Simulation summary

At the PET-OMat-S (machine-learned potential) level, Be<sub>2</sub>Ta<sub>3</sub> (#127) shows an energy of formation of -0.18 eV/atom. According to r²SCAN, Ti<sub>2</sub>GeO<sub>6</sub> (#21) has a volume of 19.0 Å³/atom. At the PET-OMat-S (machine-learned potential) level, Ti<sub>2</sub>TaNbW<sub>4</sub> (#10) shows a lowest optical phonon at the zone centre (negative if imaginary) of 75.24 cm⁻¹. According to PET-MAD-S 1.6 (machine-learned potential), BiCuSeO (#129) (uniaxial strain ∥ [100]: -0.8%) has an energy relative to the unstrained cell of 0.355 meV/atom and a uniaxial stress, positive in tension of -0.791 GPa. According to PBE+rVV10L, SnGe<sub>7</sub> (#8) (under 0.5 GPa) has a density of states within about 0.2 eV of the Fermi level of 0.043 states/eV per atom. According to PBEsol+D3, lithium formate monohydrate (LiCH<sub>3</sub>O<sub>3</sub>) (under biaxial strain of -1.5% in the (001) plane) has a mean electron mass of 2.77 m_e. At the GGA-PBEsol level, SnSiO<sub>4</sub> (#3) (under biaxial strain of -2.4% in the (100) plane) shows an energy relative to the unstrained cell of 3.287 meV/atom and a mean in-plane stress, positive in tension of -1.254 GPa. At the PBE+D3 level, rhombohedral B3Ba3F3Mg2O9Zn (#146) shows a volume of 14.1 Å³/atom. According to GW (G0W0 from PBE), Al<sub>3</sub>As<sub>2</sub>Sb (#119) (under biaxial strain of +2% in the (001) plane) has a computed smallest direct gap of 1.693 eV. At the r²SCAN level, Ga<sub>8</sub>P<sub>3</sub>As<sub>5</sub> (#3) shows a mean electron mass of 0.08 m_e. According to PET-OMat-S (machine-learned potential), Fe<sub>2</sub>SbTe (#187) has a volume of 18.2 Å³/atom. According to GGA-PBE, V<sub>3</sub>AsP (#83) has a net moment of 0.13 μB/atom.